Compound  Space group  System  Functional  Hole effective mass (harmonic mean over directions) [m_0]
Sn2AlInO6  R3  -  DFT (PBEsol)  2.227
TlNaO  P6_3mc  +1% equibiaxial strain in (0001)  WC  1.637